Relaxed structures from a DFT study of interstitial O near the interface of amorphous ZrO2 on amorphous Al2O3

They can include metastable forms and reference structures, such as a clean host or a free molecule. Learned potentials proposed many of the starting structures, and made any amorphous part.

A periodic cell (Al52O159Zr40, charge +1, net moment 1 μB), relaxed in r2SCAN:
251
Lattice="11 0 0 0 11 0 0 0 23.5601" pbc="T T T"
Al 3.285 7.105 0.047
O 0.692 4.481 0.084
Zr 0.022 6.537 0.136
Zr 4.609 2.248 0.416
Zr 1.106 9.444 0.364
O 2.311 0.122 0.549
O 9.584 3.059 0.459
O 3.704 5.376 0.532
O 7.049 7.231 0.516
Zr 8.081 1.751 0.811
Zr 4.466 9.967 1.015
O 10.073 8.223 1.069
Zr 8.028 8.876 1.072
O 1.649 7.52 1.257
O 4.358 7.743 1.398
O 8.569 10.913 1.421
O 0.87 1.936 1.604
O 7.436 4.974 1.574
O 6.288 9.783 1.754
Zr 5.353 5.771 1.854
O 4.292 1.07 1.989
O 4.996 3.661 2.003
Zr 10.839 3.725 2.001
O 10.26 5.776 2.114
O 0.773 9.775 2.381
O 6.909 1.584 2.566
O 3.338 9.856 2.703
Zr 2.096 0.584 2.75
Zr 10.665 8.005 3.07
O 8.479 8.919 3.126
O 1.673 4.259 3.21
Zr 2.954 7.899 3.189
O 3.908 6.099 3.339
O 9.331 3.48 3.393
Zr 8.271 5.319 3.391
O 6.632 6.658 3.384
Zr 7.388 10.758 3.421
Zr 5.173 2.389 3.594
O 0.86 3.389 3.804
O 1.267 6.986 3.903
O 3.268 1.671 4.106
O 9.046 0.654 4.226
O 6.971 3.912 4.242
O 9.399 6.928 4.381
O 1.012 0.715 4.479
O 6.072 9.57 4.483
O 4.512 3.958 4.725
Zr 7.461 7.932 4.891
Zr 8.357 2.452 5.01
Zr 2.947 5.225 4.968
O 10.96 8.937 4.958
O 6.48 1.441 5.139
O 3.473 8.306 5.101
Zr 10.434 10.807 5.538
O 7.555 5.985 5.742
O 8.543 9.545 5.711
O 2.131 3.542 5.883
Zr 2.367 1.428 5.99
Zr 5.947 4.689 6.031
Zr 10.87 7.175 6.121
Zr 4.753 9.417 6.144
O 4.144 0.403 6.247
O 10.04 1.956 6.253
O 10.229 5.159 6.286
O 1.598 6.035 6.306
O 4.158 5.892 6.516
O 7.727 3.46 6.704
O 6.478 8.305 6.67
O 1.321 10.866 6.794
O 4.888 3.246 7.211
Zr 0.764 4.158 7.271
Zr 5.754 1.404 7.451
O 1.06 8.133 7.533
O 7.796 0.813 7.635
Zr 8.537 5.24 7.582
Zr 7.808 9.699 7.599
O 9.938 10.484 7.592
O 9.399 7.287 7.684
O 1.458 2.295 7.946
Zr 2.798 6.969 7.879
O 5.812 10.359 7.925
O 6.467 5.274 8.019
O 3.734 8.779 7.98
Zr 9.579 1.627 8.258
O 9.994 3.752 8.439
Zr 0.748 9.927 8.498
O 1.467 5.463 8.645
O 3.955 1.013 8.838
Zr 5.103 4.206 9.05
O 6.176 2.399 9.247
O 4.123 6.047 9.456
O 8.411 9.284 9.499
O 10.992 0.736 9.562
O 8.614 5.597 9.611
Zr 4.314 10.081 9.56
Zr 2.236 1.795 9.798
O 3.199 3.659 9.778
Zr 9.502 7.453 9.945
O 2.203 10.458 9.868
O 8.943 2.179 10.134
O 0.079 8.735 10.088
O 2.324 7.42 10.198
O 5.809 8.519 10.154
Zr 9.612 4.056 10.647
Zr 2.119 5.33 10.566
O 0.825 3.692 10.657
O 5.848 10.971 10.677
O 5.6 4.053 11.094
O 10.691 6.071 11.11
Zr 4.53 7.281 11.084
Zr 5.662 1.901 11.159
Zr 7.299 9.628 11.202
O 3.731 1.599 11.442
Zr 10.183 0.855 11.498
O 3.692 9.113 11.462
O 8.489 7.871 11.623
Zr 1.576 8.97 11.594
O 1.304 1.437 11.776
O 8.209 0.36 11.956
O 8.26 4.46 12.162
O 3.271 5.964 12.209
O 6.209 6.576 12.209
O 10.187 2.736 12.303
Al 6.54 4.84 12.299
O 10.963 10.113 12.32
Al 0.899 3.161 12.389
Al 2.767 1.222 12.913
Al 10.803 6.288 12.887
O 6.49 2.132 12.985
O 1.163 7.47 13.019
Al 7.582 7.361 13.139
O 0.743 4.798 13.191
O 6.973 9.112 13.173
O 2.133 10.471 13.401
O 2.255 2.901 13.548
Al 8.12 1.35 13.554
O 9.138 6.318 13.694
O 4.276 0.639 13.819
Al 2.779 6.608 13.824
O 9.825 0.746 13.873
O 6.637 4.643 14.059
Al 0.339 10.683 14.076
Al 8.423 4.562 14.157
O 3.576 8.2 14.152
Al 5.632 1.532 14.441
Al 3.6 10.018 14.433
O 8.655 2.831 14.488
O 7.042 0.468 14.746
O 4.402 5.879 14.664
Al 1.556 4.087 14.842
O 6.796 7.329 14.912
Al 6.87 9.696 14.852
O 0.868 1.204 15.08
Al 10.236 2.128 15.103
Al 4.931 7.546 15.196
Al 5.414 4.627 15.313
O 1.969 5.833 15.252
O 10.833 9.641 15.404
O 10.848 3.845 15.468
O 5.201 9.496 15.455
O 5.22 2.834 15.571
O 8.245 9.178 15.833
O 3.069 10.791 15.95
O 8.436 5.216 15.969
Al 8.214 7.313 16.098
Al 2.199 1.331 16.228
O 2.401 3.189 16.172
O 9.99 7.078 16.386
O 9.651 1.22 16.513
Al 9.335 10.418 16.547
Al 10.251 5.189 16.601
Al 0.066 8.45 16.686
O 4.325 7.36 16.859
Al 2.275 6.248 16.994
O 5.856 4.892 17.067
Al 4.357 10.301 17.17
Al 5.502 2.417 17.335
O 1.634 7.914 17.337
O 5.292 0.744 17.421
O 7.247 2.848 17.537
Al 7.646 4.656 17.5
O 0.725 5.493 17.529
O 7.357 7.161 17.679
Al 8.507 1.65 17.75
O 10.349 9.68 17.82
O 8.03 10.968 17.817
O 2.476 1.538 17.937
Al 2.526 3.382 17.962
Al 5.615 7.628 18.009
O 9.577 4.366 18.097
O 3.192 5.173 18.084
O 5.548 9.352 18.205
O 2.986 10.064 18.387
O 4.397 3.157 18.595
Al 4.905 4.978 18.637
Al 2.138 8.653 18.869
Al 6.907 10.219 18.907
O 1.147 3.533 19.127
Al 0.138 5.04 19.199
O 7.602 5.106 19.246
O 9.112 2.053 19.329
Al 2.675 0.491 19.439
O 5.314 6.582 19.37
Al 10.682 10.361 19.421
Al 7.998 6.942 19.459
O 0.845 0.615 19.727
O 9.728 6.848 19.652
O 7.651 8.82 19.719
Al 8.795 3.831 19.764
O 0.687 8.979 19.844
O 1.116 6.232 20.148
O 3.053 7.906 20.149
O 6.685 0.413 20.274
Al 0.977 2.284 20.363
O 5.343 4.419 20.448
O 2.729 1.981 20.474
Al 3.965 3.193 20.557
Al 0.002 7.543 20.588
O 9.434 10.775 20.573
Al 8.244 1.269 20.718
O 10.237 4.253 20.712
O 3.736 10.619 20.76
Al 2.685 6.298 20.974
O 7.843 3.044 21.083
Al 5.698 6.067 21.178
O 7.261 6.924 21.201
O 2.97 4.516 21.308
Al 5.261 0.276 21.444
Al 7.227 8.666 21.424
Al 3.95 8.867 21.375
O 5.051 2.208 21.585
O 5.646 9.35 21.724
Al 6.356 3.453 21.837
O 4.305 6.938 21.936
O 0.401 2.384 22.061
O 0.041 8.057 22.3
Al 9.495 10.601 22.32
O 8.412 0.973 22.494
Al 10.307 3.84 22.483
O 6.324 5.054 22.613
O 1.93 6.334 22.632
O 8.387 9.258 22.611
O 9.38 5.48 22.939
O 3.085 8.904 23.031
Al 2.464 4.526 23.066
O 0.032 10.939 23.072
O 5.098 0.354 23.231
Al 1.259 1.501 23.437
O 2.736 2.755 23.393
O 6.554 2.695 23.503
Al 7.708 5.703 23.494

A periodic cell (Al52O159Zr40, charge -1, net moment 1 μB), relaxed in r2SCAN:
251
Lattice="11 0 0 0 11 0 0 0 23.5601" pbc="T T T"
O 0.744 4.508 0.031
Zr 0.011 6.476 0.231
Zr 1.149 9.469 0.229
O 9.633 3.118 0.316
O 2.327 0.122 0.404
O 6.902 7.253 0.402
Zr 4.651 2.229 0.49
O 3.919 5.342 0.465
Zr 8.125 1.899 0.914
Zr 4.37 10.004 1.047
O 9.706 7.96 1.11
Zr 7.868 8.876 1.063
O 8.409 10.945 1.389
O 0.837 1.876 1.549
O 7.403 5 1.491
O 1.281 7.694 1.464
O 4.274 7.716 1.456
Zr 5.404 5.691 1.942
O 6.139 9.713 1.85
O 4.105 1.012 2
O 10.155 5.554 1.988
O 4.945 3.636 2.094
O 0.469 10.024 2.147
Zr 10.758 3.583 2.175
O 6.594 1.511 2.446
O 3.054 9.778 2.617
Zr 1.949 0.596 2.723
O 9.008 2.613 2.685
Zr 10.635 8.296 2.912
O 1.554 4.15 2.966
O 8.472 9.086 3.128
Zr 2.932 7.824 3.215
Zr 8.433 5.383 3.265
O 6.748 6.753 3.322
Zr 7.351 10.879 3.349
O 3.905 6.058 3.384
Zr 5.051 2.289 3.67
O 1.154 7.021 3.893
O 3.172 1.589 4.136
O 7.055 4.132 4.215
O 9.811 4.186 4.287
O 9.401 7.021 4.298
O 0.88 0.747 4.464
O 8.864 0.666 4.456
Zr 2.569 4.794 4.452
O 6.136 9.709 4.567
O 4.391 3.888 4.747
Zr 7.498 8.031 4.806
O 0.027 9.094 4.802
Zr 8.566 2.697 4.928
O 3.439 8.374 5.075
O 6.364 1.685 5.2
O 1.677 3.341 5.631
Zr 10.341 10.816 5.602
Zr 0.13 7.171 5.743
O 7.392 6.22 5.926
O 8.666 9.383 5.857
Zr 2.266 1.393 6.003
Zr 5.863 4.66 6.018
O 1.69 5.843 6.065
Zr 4.732 9.427 6.148
O 4.135 0.379 6.252
O 10.097 2.008 6.34
O 4.276 5.921 6.587
O 6.45 8.218 6.625
O 7.783 3.649 6.651
O 10.209 5.624 6.684
O 1.284 10.839 6.801
O 4.867 3.219 7.212
Zr 0.655 4.152 7.199
Zr 5.782 1.36 7.377
O 1.018 8.044 7.369
O 7.79 0.773 7.618
Zr 8.435 5.365 7.727
Zr 2.907 6.83 7.661
Zr 7.872 9.498 7.731
O 9.944 10.453 7.666
O 1.583 2.381 7.932
O 3.691 8.736 7.943
O 5.837 10.274 7.903
O 6.402 5.253 8.081
O 8.774 7.563 8.101
Zr 9.515 1.6 8.282
O 9.965 3.751 8.463
O 1.583 5.404 8.52
Zr 0.756 9.806 8.467
O 3.928 0.947 8.828
Zr 5.048 4.168 9.049
O 6.141 2.364 9.226
O 0.036 0.772 9.544
O 4.075 6.042 9.46
Zr 4.302 10.03 9.523
O 8.582 5.575 9.741
O 8.486 9.593 9.723
Zr 2.238 1.751 9.772
O 3.183 3.631 9.847
O 2.185 10.386 9.859
Zr 9.412 7.52 10.058
O 5.823 8.491 10.145
O 0.066 8.713 10.079
O 8.914 2.163 10.161
O 2.278 7.42 10.304
Zr 2.097 5.356 10.505
O 0.785 3.74 10.675
Zr 9.615 4.041 10.665
O 5.785 10.963 10.678
Zr 5.666 1.898 11.149
O 5.627 4.046 11.082
O 10.668 6.099 11.141
Zr 4.508 7.26 11.082
Zr 7.237 9.69 11.275
O 3.736 1.586 11.448
Zr 10.166 0.824 11.467
O 3.709 9.104 11.469
Zr 1.583 8.956 11.589
O 8.396 7.915 11.703
O 1.296 1.435 11.767
O 8.164 0.414 12.013
O 8.268 4.452 12.218
O 3.25 5.926 12.216
O 6.171 6.564 12.241
O 10.18 2.69 12.309
Al 6.543 4.831 12.306
O 10.936 10.101 12.327
Al 0.885 3.162 12.383
Al 2.754 1.228 12.904
Al 10.787 6.292 12.913
O 6.463 2.163 13
O 1.153 7.466 13.065
O 0.673 4.776 13.24
Al 7.51 7.379 13.19
O 6.895 9.133 13.246
O 2.12 10.471 13.401
O 2.243 2.909 13.541
Al 8.112 1.383 13.576
O 9.111 6.351 13.728
O 4.249 0.652 13.846
Al 2.758 6.604 13.819
O 9.795 0.73 13.918
O 6.626 4.651 14.075
Al 0.317 10.683 14.074
Al 8.414 4.579 14.162
O 3.566 8.204 14.159
Al 5.608 1.559 14.441
Al 3.578 10.022 14.439
O 8.66 2.85 14.512
O 4.379 5.883 14.68
O 7.019 0.513 14.781
Al 1.535 4.083 14.844
O 6.768 7.309 14.947
Al 6.848 9.751 14.898
O 0.867 1.209 15.064
Al 10.235 2.129 15.115
Al 4.913 7.549 15.201
Al 5.404 4.641 15.323
O 1.948 5.832 15.265
O 10.834 9.653 15.428
O 10.85 3.835 15.521
O 5.181 9.511 15.484
O 5.21 2.848 15.586
O 8.239 9.189 15.832
O 8.433 5.231 15.979
O 3.04 10.773 15.963
Al 8.22 7.311 16.082
Al 2.189 1.327 16.22
O 2.397 3.183 16.166
O 9.991 7.089 16.393
O 9.674 1.231 16.537
Al 10.243 5.19 16.623
Al 9.339 10.431 16.553
Al 0.058 8.461 16.709
O 4.322 7.385 16.863
Al 2.243 6.254 17.001
O 5.86 4.919 17.065
Al 4.348 10.283 17.171
Al 5.499 2.405 17.339
O 5.269 0.736 17.422
O 1.627 7.926 17.358
Al 7.64 4.668 17.51
O 7.241 2.855 17.557
O 0.696 5.535 17.576
O 7.38 7.184 17.673
Al 8.522 1.67 17.762
O 10.338 9.689 17.844
O 8.013 10.994 17.791
O 2.449 1.529 17.928
Al 2.53 3.373 17.957
Al 5.634 7.634 17.989
O 9.55 4.358 18.092
O 3.171 5.181 18.067
O 5.555 9.355 18.218
O 2.988 10.053 18.405
O 4.375 3.158 18.543
Al 4.875 4.978 18.615
Al 2.121 8.656 18.897
Al 6.91 10.246 18.902
O 1.145 3.555 19.115
Al 0.131 5.071 19.247
O 9.158 2.044 19.331
O 7.612 5.145 19.252
O 5.313 6.585 19.329
Al 2.681 0.498 19.434
Al 8.052 6.982 19.431
Al 10.666 10.361 19.458
O 9.78 6.847 19.649
O 0.853 0.603 19.729
O 7.718 8.867 19.681
Al 8.785 3.83 19.754
O 0.672 8.972 19.88
O 3.037 7.911 20.179
O 6.688 0.437 20.263
Al 0.977 2.287 20.331
O 1.108 6.218 20.275
O 2.736 2.003 20.435
O 5.296 4.42 20.388
Al 3.949 3.218 20.599
O 9.421 10.78 20.602
Al 8.253 1.287 20.73
O 10.224 4.249 20.696
Al 0 7.548 20.67
O 3.739 10.65 20.764
O 7.772 3.028 20.981
Al 2.695 6.311 21.048
Al 5.787 6.049 21.073
O 7.301 6.983 21.131
Al 3.99 8.902 21.332
O 2.964 4.538 21.363
Al 7.26 8.71 21.384
Al 5.276 0.302 21.461
O 5.042 2.216 21.602
O 5.674 9.385 21.64
Al 6.366 3.432 21.854
O 4.415 6.94 21.858
O 0.466 2.403 22.02
O 0.086 8.078 22.379
Al 9.44 10.669 22.371
O 8.424 1.067 22.502
Al 10.38 3.876 22.47
O 6.435 5.066 22.463
O 8.348 9.303 22.628
O 2.07 6.423 22.783
O 9.398 5.572 22.865
O 3.193 8.876 23.019
O 0.029 10.939 23.011
Al 2.517 4.538 23.14
O 5.124 0.337 23.257
Al 1.289 1.536 23.397
O 2.793 2.767 23.427
Al 7.718 5.76 23.437
O 6.543 2.76 23.526
Al 3.607 7.068 23.488

A periodic cell (Al52O159Zr40, charge -2), relaxed in r2SCAN:
251
Lattice="11 0 0 0 11 0 0 0 23.5601" pbc="T T T"
O 0.734 4.503 0.037
Zr 0.004 6.475 0.241
Zr 1.125 9.466 0.248
O 9.611 3.116 0.309
O 2.319 0.115 0.407
Zr 4.663 2.228 0.49
O 3.899 5.349 0.471
O 6.892 7.194 0.453
Zr 8.143 1.842 0.928
Zr 4.36 10.001 1.047
O 9.736 8.002 1.074
Zr 7.864 8.853 1.066
O 8.425 10.886 1.363
O 0.837 1.883 1.546
O 1.285 7.678 1.455
O 4.27 7.731 1.457
O 7.416 4.978 1.569
O 6.135 9.705 1.826
Zr 5.424 5.719 1.938
O 4.116 1.014 1.988
O 10.119 5.581 2.02
O 4.954 3.633 2.066
Zr 10.72 3.592 2.17
O 0.482 10.014 2.154
O 6.613 1.464 2.426
O 3.07 9.791 2.64
Zr 1.964 0.612 2.721
O 9.072 2.488 2.678
Zr 10.632 8.258 2.908
O 1.527 4.135 2.954
O 8.431 9.015 3.124
Zr 2.961 7.844 3.265
Zr 8.385 5.372 3.412
O 3.895 6.059 3.365
O 6.664 6.725 3.37
Zr 7.32 10.815 3.375
Zr 5.115 2.313 3.654
O 1.188 7.006 3.881
O 3.216 1.601 4.127
O 7 3.945 4.153
O 9.759 4.136 4.284
O 9.469 7.04 4.303
O 8.892 0.582 4.418
Zr 2.582 4.777 4.412
O 0.918 0.737 4.46
O 6.102 9.647 4.538
O 4.411 3.9 4.731
O 0.073 9.085 4.784
Zr 8.542 2.59 4.902
Zr 7.5 7.963 4.888
O 6.418 1.544 5.144
O 3.451 8.356 5.138
O 1.693 3.335 5.613
Zr 10.37 10.793 5.589
O 7.585 6.021 5.716
Zr 0.18 7.17 5.727
O 8.675 9.369 5.838
Zr 2.305 1.391 5.986
Zr 5.928 4.704 5.955
O 1.755 5.841 6.042
Zr 4.784 9.438 6.182
O 4.167 0.414 6.29
O 10.113 1.938 6.296
O 4.341 5.94 6.576
O 7.79 3.527 6.652
O 10.289 5.602 6.653
O 6.447 8.295 6.651
O 1.333 10.83 6.794
O 4.919 3.235 7.17
Zr 0.728 4.158 7.196
Zr 5.833 1.386 7.354
O 1.057 8.041 7.357
O 7.825 0.74 7.591
Zr 8.483 5.314 7.611
Zr 2.962 6.851 7.617
Zr 7.865 9.491 7.708
O 9.982 10.431 7.651
O 1.633 2.376 7.92
O 6.46 5.278 8.002
O 8.807 7.553 8.046
O 3.71 8.752 7.973
O 5.835 10.337 7.964
Zr 9.542 1.585 8.242
O 10.022 3.725 8.413
Zr 0.79 9.8 8.448
O 1.641 5.427 8.501
O 3.971 0.996 8.906
Zr 5.102 4.208 8.982
O 6.186 2.394 9.198
O 4.117 6.066 9.441
O 0.063 0.776 9.522
Zr 4.327 10.06 9.535
O 8.618 5.55 9.656
O 8.495 9.572 9.702
Zr 2.25 1.766 9.778
O 3.24 3.642 9.81
O 2.202 10.395 9.861
Zr 9.42 7.502 10.005
O 8.942 2.163 10.123
O 0.084 8.697 10.057
O 5.833 8.508 10.152
O 2.305 7.411 10.33
Zr 2.154 5.34 10.479
Zr 9.63 4.045 10.619
O 0.832 3.731 10.66
O 5.787 10.975 10.752
O 5.649 4.08 11.038
Zr 5.616 1.932 11.092
O 10.667 6.083 11.119
Zr 4.515 7.277 11.077
Zr 7.266 9.691 11.259
Zr 10.188 0.826 11.435
O 3.704 1.63 11.477
O 3.716 9.113 11.484
Zr 1.591 8.954 11.573
O 8.402 7.889 11.665
O 1.284 1.429 11.78
O 8.209 0.401 11.993
O 8.282 4.47 12.183
O 3.268 5.908 12.212
O 6.175 6.573 12.239
O 10.178 2.698 12.279
Al 6.557 4.843 12.275
O 10.938 10.094 12.314
Al 0.881 3.168 12.376
Al 2.736 1.228 12.92
O 6.462 2.149 12.941
Al 10.791 6.288 12.884
O 1.159 7.457 13.056
O 0.663 4.773 13.241
Al 7.53 7.378 13.168
O 6.939 9.129 13.238
O 2.117 10.465 13.403
Al 8.124 1.384 13.536
O 2.23 2.911 13.547
O 9.119 6.353 13.716
Al 2.761 6.597 13.806
O 4.237 0.655 13.853
O 9.804 0.733 13.913
O 6.635 4.642 14.047
Al 8.424 4.579 14.131
Al 0.315 10.676 14.058
O 3.569 8.195 14.156
Al 5.615 1.563 14.395
Al 3.579 10.016 14.431
O 8.666 2.851 14.483
O 7.025 0.519 14.748
O 4.387 5.877 14.675
Al 1.534 4.078 14.843
O 6.775 7.3 14.934
Al 6.859 9.756 14.881
O 0.872 1.199 15.063
Al 10.236 2.123 15.103
Al 4.922 7.543 15.19
Al 5.42 4.637 15.303
O 1.956 5.824 15.259
O 10.832 9.647 15.419
O 10.852 3.824 15.521
O 5.191 9.509 15.466
O 5.226 2.843 15.558
O 8.239 9.189 15.829
O 8.438 5.222 15.964
O 3.039 10.756 15.962
Al 8.22 7.308 16.072
Al 2.194 1.316 16.217
O 2.401 3.175 16.165
O 9.99 7.086 16.39
O 9.674 1.228 16.527
Al 9.344 10.427 16.544
Al 10.244 5.183 16.614
Al 0.06 8.458 16.703
O 4.327 7.385 16.853
Al 2.247 6.245 16.994
O 5.865 4.911 17.05
Al 4.351 10.275 17.163
Al 5.503 2.4 17.314
O 5.27 0.731 17.409
O 1.629 7.918 17.351
O 7.246 2.846 17.539
Al 7.645 4.659 17.495
O 0.698 5.528 17.566
O 7.38 7.173 17.663
Al 8.525 1.663 17.755
O 10.346 9.691 17.837
O 8.015 10.989 17.782
O 2.457 1.518 17.925
Al 2.542 3.363 17.956
Al 5.635 7.626 17.985
O 9.555 4.348 18.083
O 3.177 5.175 18.061
O 5.56 9.349 18.205
O 2.992 10.043 18.403
O 4.39 3.153 18.526
Al 4.883 4.969 18.611
Al 2.124 8.646 18.894
Al 6.913 10.239 18.892
O 1.149 3.545 19.108
Al 0.136 5.062 19.238
O 7.613 5.129 19.236
O 9.16 2.034 19.323
O 5.314 6.576 19.324
Al 2.688 0.49 19.433
Al 8.048 6.966 19.423
Al 10.672 10.355 19.457
O 9.777 6.835 19.64
O 0.859 0.598 19.73
Al 8.788 3.821 19.748
O 7.72 8.858 19.664
O 0.671 8.96 19.87
O 3.038 7.904 20.177
O 6.689 0.428 20.253
Al 0.986 2.284 20.334
O 1.113 6.212 20.257
O 2.746 2.003 20.425
O 5.297 4.418 20.392
Al 3.955 3.219 20.616
O 9.422 10.765 20.597
Al 8.258 1.273 20.726
O 10.226 4.243 20.69
Al 10.998 7.535 20.664
O 3.738 10.647 20.76
O 7.778 3.017 20.974
Al 5.782 6.039 21.091
Al 2.692 6.306 21.052
O 7.288 6.973 21.11
Al 3.982 8.896 21.338
O 2.959 4.532 21.366
Al 7.254 8.697 21.363
Al 5.279 0.293 21.457
O 5.054 2.212 21.601
O 5.67 9.373 21.62
Al 6.387 3.415 21.872
O 4.408 6.931 21.867
O 0.469 2.401 22.02
O 0.078 8.059 22.366
Al 9.427 10.639 22.373
O 8.419 1.044 22.493
Al 10.374 3.873 22.473
O 6.45 5.051 22.48
O 8.333 9.273 22.613
O 2.055 6.416 22.774
O 9.389 5.556 22.873
O 3.181 8.872 23.016
O 0.016 10.928 23.003
O 5.119 0.324 23.246
Al 2.512 4.536 23.151
Al 1.294 1.539 23.405
O 2.798 2.763 23.419
O 6.566 2.737 23.532
Al 7.73 5.701 23.507
Al 3.582 7.069 23.502
